Simulation summary

r²SCAN+rVV10+SOC gives NbS (P-6m2) ((10-10) biaxial strain, ε∥ = +2%, ε⊥ = 0) a near-Fermi-level density of states (DOS, window half-width ≈ 0.2 eV) of 0.637 states/eV per atom, a mean magnitude of the group velocity on the Fermi surface of 5.603 10⁵ m/s, an E_strained − E_unstrained of 17.54 meV per atom and an average in-plane stress (tensile positive) of 8.616 GPa.
rSCAN predicts that Co5Pd4 (I4/mmm) has a near-Fermi-level density of states (DOS, window half-width ≈ 0.2 eV) of 0.785 states/eV per atom, a DOS spin polarization near EF of -68.62 % and a largest on-site spin moment of 2.081 μB.
vdW-DF3-opt1 predicts that Pd (Fm-3m) has a near-Fermi-level density of states (DOS, window half-width ≈ 0.2 eV) of 2.294 states/eV per atom and a mean magnitude of the group velocity on the Fermi surface of 2.853 10⁵ m/s.
r²SCAN predicts that YO2 (Fm-3m) has a near-Fermi-level density of states (DOS, window half-width ≈ 0.2 eV) of 1.511 states/eV per atom, a mean magnitude of the group velocity on the Fermi surface of 2.134 10⁵ m/s and a structural energy difference relative to the C2/m form of 350.7 meV per atom.
HISS predicts that V2Au (C2/m) (-0.5% (100) biaxial strain) has a near-Fermi-level density of states (DOS, window half-width ≈ 0.2 eV) of 0.524 states/eV per atom, an E_strained − E_unstrained of 0.702 meV per atom and an average in-plane stress (tensile positive) of -1.414 GPa.
HISS predicts that MAX-phase Zr2InN has a near-Fermi-level density of states (DOS, window half-width ≈ 0.2 eV) of 0.339 states/eV per atom.
HSE predicts that RuPdAs (F-43m) has a near-Fermi-level density of states (DOS, window half-width ≈ 0.2 eV) of 0.337 states/eV per atom, a mean magnitude of the group velocity on the Fermi surface of 8.457 10⁵ m/s, a shear modulus (VRH average) of 80.28 GPa, a VRH Young's modulus of 213.1 GPa, an elastic constant C11 of 368.4 GPa and an elastic constant C12 of 123.9 GPa.
PBEsol+SOC gives Sn2CdBi2 (I4/mmm) a near-Fermi-level density of states (DOS, window half-width ≈ 0.2 eV) of 0.585 states/eV per atom.
r²SCAN gives CoMnO2F2 (Cmmm) (on the lattice of CrMnO2F2) a near-Fermi-level density of states (DOS, window half-width ≈ 0.2 eV) of 0.307 states/eV per atom, a DOS spin polarization near EF of 9.72 % and a largest on-site spin moment of 3.524 μB.
r²SCAN gives CoNi5 (P-62m) (-2% (0001) biaxial strain) a near-Fermi-level density of states (DOS, window half-width ≈ 0.2 eV) of 1.256 states/eV per atom, a DOS spin polarization near EF of -77.79 %, a largest on-site spin moment of 2.007 μB, an E_strained − E_unstrained of 12.92 meV per atom and an average in-plane stress (tensile positive) of -10.11 GPa.
SG4 gives Sr2Zn2GeSn (P-6m2) a near-Fermi-level density of states (DOS, window half-width ≈ 0.2 eV) of 0.290 states/eV per atom.
WC predicts that PbTi2ZrO6 (Fm-3m) (at p = 8 GPa) (remark: doubtful) has a near-Fermi-level density of states (DOS, window half-width ≈ 0.2 eV) of 0.407 states/eV per atom and a largest on-site spin moment of 0.883 μB.
BEEF-vdW gives Pt2PbSi2 (P63/mmc) a near-Fermi-level density of states (DOS, window half-width ≈ 0.2 eV) of 0.407 states/eV per atom.
TPSS gives WSi (P213) a near-Fermi-level density of states (DOS, window half-width ≈ 0.2 eV) of 0.580 states/eV per atom.
LAK gives Zr3Ti3GaBi2 (P-62m) (+0.8% (0001) biaxial strain) a near-Fermi-level density of states (DOS, window half-width ≈ 0.2 eV) of 0.273 states/eV per atom.
LDA predicts that Ni7Si (P-6m2) has a near-Fermi-level density of states (DOS, window half-width ≈ 0.2 eV) of 1.540 states/eV per atom, a DOS spin polarization near EF of -48.78 %, a shear modulus (VRH average) of 89.12 GPa, a VRH Young's modulus of 239.7 GPa, an elastic constant C11 of 397.7 GPa and an elastic constant C12 of 205.4 GPa.